{"compound": "V3Te", "space_group": "Pm-3n, #223", "method": "r2SCAN", "mean on-site interatomic force constant (IFC) for V [N/m]": 178, "mean on-site interatomic force constant (IFC) for Te [N/m]": 243}
{"compound": "SnGeTe2", "space_group": "R3m, #160", "method": "r2SCAN+rVV10", "remark": "may be too low, without LO-TO splitting", "ω_max [cm-1]": 186}